First-principles data

crystal	symmetry	system	functional	remark	result	lab value
Li2ScBiS4	C2/m	-	DFT-PBE	-	lattice parameter along the a axis 12.51 Å; b lattice parameter 3.814 Å; cell parameter along the c axis 6.797 Å; calculated density 4.104 g/cm3; average nearest-neighbor distance ⟨dNN⟩ 2.635 Å; interaxial angle β in the conventional cell 98.86 °	-
Sr2MoRuO6	I4/m	-	DFT-PBEsol	doubtful: it includes the strain energy of another functional's geometry	formation enthalpy -2.30 eV/atom	-
TiGeSi	F222	(110) facet, 8.4 Å thin film	DFT-PBE	doubtful: it includes the strain energy of another functional's geometry	surface energy σ 1.86 J m-2	-
HfNBr (hafnium nitride bromide)	Pmmn	freestanding sheet, 2 layers thick	r2SCAN+rVV10	-	conduction band minimum below the vacuum level 3.87 eV	-
Hf3CN2	P21/m	neutral C vacancy defect, 24-site supercell, all Δμ = 0 relative to the elemental phases	DFT-PBEsol	-	defect formation energy 2.08 eV	-
BiSbSeTe2	R3m	freestanding sheet, number of layers: 1	PBE+D3(BJ)	doubtful	ionization energy 5.07 eV	-
tetragonal tin(II) oxide	-	-	PBE+D3(BJ)	-	formation enthalpy -1.37 eV/atom	formation enthalpy = -280.7 kJ/mol (298 K)
matlockite-type PbFBr	-	-	PET-MAD-S 1.6 (machine-learned potential)	-	formation enthalpy -1.94 eV/atom	-
Mn2IrGe	F-43m	-	vdW-DF2	-	electronic DOS in a window of about ±0.4 eV centered on the Fermi energy 0.682 states/eV per atom; DOS spin polarization near EF 85.33 %; largest on-site spin moment 2.884 Bohr magnetons	-
WMoVS6	Cm	freestanding sheet, number of layers: 1	r2SCAN+D3(BJ)	-	cleavage energy Ecl 0.49 J m-2	-
HfNi2Si2	I4/mmm	(100) facet, 3.7 Å thin film	DFT-PBE	-	electronic DOS in a window of about ±0.2 eV centered on the Fermi energy 0.605 states/eV per atom	-
SnSiO4	Cmmm	(010) surface, 9.8 Å film	PBEsol+D3	-	calculated smallest valence-to-conduction band gap at the same k-point 1.266 eV	-
MgSn2SSe2	P-3m1	N-on-S substitution, site fraction 1/4	DFT (LDA)	doubtful: it includes the strain energy of another functional's geometry	ΔE_sub 2.46 eV	-
PbSO3	P21/m	(010) surface, 10.8 Å film	DFT-PBE	-	conduction band minimum below the vacuum level 3.11 eV	-
Ti2NO	R-3m	(11-20) surface, 6.0 Å film	DFT-PBEsol	-	average nearest-neighbor distance ⟨dNN⟩ 2.013 Å; slab thickness between the outermost nuclei 4.557 Å; smallest interatomic separation 1.997 Å	-
SnGe	Pmma	-	DFT-r2SCAN	-	electronic DOS in a window of about ±0.4 eV centered on the Fermi energy 0.081 states/eV per atom	-